DFT results

Crystal  Space group  Method  Volume per atom [Å^3/atom]
rhodium monoboride (RhB)  P6̄m2  DFT (r2SCAN)  10
NbPt  P4/mmm  DFT (r2SCAN)  16